Computed values

Q: What does r2SCAN+rVV10 give for a neutral vacant nitrogen site (Va_N) in Ba3N (P63/mcm) (in the nitrogen-rich limit)?
A: The E_f is 2.42 eV.

Task: estimate the r2SCAN+rVV10 result for a neutral vacant phosphorus site (Va_P) in Rb3Ti3P7S25 (P63) (6c position, (x, y, z) = (0.13, 0.64, 0.51), phosphorus-rich environment).
Answer: E_f 2.35 eV

Task: estimate the r2SCAN+rVV10 result for a neutral vacant gallium site (Va_Ga) in beta-gallium(II) sulfide (in the gallium-rich limit).
Answer: E_f 3.39 eV

Task: estimate the r2SCAN+rVV10 result for a neutral vacant palladium site (Va_Pd) in Ca2PdGa (R3m) (in the palladium-rich limit).
Answer: E_f 1.93 eV

Q: What does DFT-r2SCAN give for a neutral O vacancy in beta-TaON (P21/c) (O-rich)?
A: The E_f is 5.87 eV.

Q: What does DFT-r2SCAN give for a neutral vacant copper site (Va_Cu) in tetragonal Ba2YCu3O6 (P4/mmm) (2h site at (0.5, 0.5, 0.14), Cu-rich conditions)?
A: The E_f is 1.39 eV.

Q: What does DFT-r2SCAN give for a neutral vacant gallium site (Va_Ga) in ScNiGa2 (Cmcm) (in the gallium-rich limit)?
A: The E_f is 2.53 eV.

Task: estimate the DFT-r2SCAN result for a neutral vacant aluminum site (Va_Al) in lanthanum aluminum germanide (LaAlGe) (I41md) (in the aluminum-rich limit).
Answer: E_f 0.54 eV

Q: What does DFT-r2SCAN give for a neutral vacant lanthanum site (Va_La) in LaYCu2O2Te2 (P4mm) (in the lanthanum-rich limit)?
A: The E_f is 6.63 eV.

Task: estimate the DFT-r2SCAN result for a neutral vacant magnesium site (Va_Mg) in Ag2MgInF7 weberite (in the magnesium-rich limit).
Answer: E_f 9.64 eV

Q: What does DFT-r2SCAN give for a neutral vacant strontium site (Va_Sr) in Sr3Pt2In2 (Pbcm) (8e (0.35, 0.6, 0.09), Sr-rich environment)?
A: The E_f is 2.19 eV.

Q: What does DFT-r2SCAN give for a neutral Ho vacancy in HoH2 (Fm-3m) (Ho-rich)?
A: The E_f is 3.71 eV.

Q: What does DFT-r2SCAN give for a neutral vacant niobium site (Va_Nb) in Nb2FeNi3 (P63/mmc) (in the niobium-rich limit)?
A: The E_f is 2.25 eV.

Task: estimate the DFT-r2SCAN result for a neutral vacant tin site (Va_Sn) in Cu3Sn (P63/mmc) (in the tin-rich limit) (remark: ends as Cu on Sn's site beside a vacancy of Cu).
Answer: E_f 0.90 eV

Task: estimate the DFT-r2SCAN result for a neutral vacant strontium site (Va_Sr) in strontium nitride fluoride (Sr2NF) (Fd-3m) (in the strontium-rich limit).
Answer: E_f 4.03 eV

Q: What does DFT-r2SCAN give for a neutral vacant molybdenum site (Va_Mo) in ThMoB4 (Cmmm) (in the molybdenum-rich limit)?
A: The E_f is 2.30 eV.

Task: estimate the DFT-r2SCAN result for a neutral vacant oxygen site (Va_O) in SrAg2V4O12 (P4/nbm) (16n site at (0.05, 0.18, 0.27), O-rich conditions).
Answer: E_f 4.34 eV

Task: estimate the DFT-r2SCAN result for a neutral vacant aluminum site (Va_Al) in Al2SiS (I-42d) (in the aluminum-rich limit).
Answer: E_f 2.35 eV

Q: What does r2SCAN+rVV10 give for a neutral vacant nitrogen site (Va_N) in C17H15CdNO6 (C2/c) (in the nitrogen-rich limit)?
A: The E_f is 2.31 eV.

Task: estimate the DFT-r2SCAN result for a neutral vacant oxygen site (Va_O) in 9R-barium ruthenate (R-3m) (18h site at (0.16, 0.84, 0.56), O-rich conditions).
Answer: E_f 3.30 eV

Q: What does r2SCAN+rVV10 give for a neutral vacant bromine site (Va_Br) in gadolinium oxybromide (GdOBr) (P4/nmm) (in the bromine-rich limit)?
A: The E_f is 4.23 eV.

Task: estimate the DFT-r2SCAN result for a neutral vacant nickel site (Va_Ni) in ScNiGe (Pnma) (in the nickel-rich limit).
Answer: E_f 1.50 eV

Q: What does DFT-r2SCAN give for a neutral vacant tin site (Va_Sn) in NiAs-type IrSn (P63/mmc) (in the tin-rich limit) (remark: ends as Ir on Sn's site beside a vacancy of Ir)?
A: The E_f is 3.68 eV.

Task: estimate the DFT-r2SCAN result for a neutral vacant silicon site (Va_Si) in FeB-type hafnium monosilicide (Pnma) (in the silicon-rich limit).
Answer: E_f 2.67 eV